Simulation summary

According to r2SCAN+rVV10, cesium fluorosulfate [#14] has an atomic volume of 17.9 Å³/atom.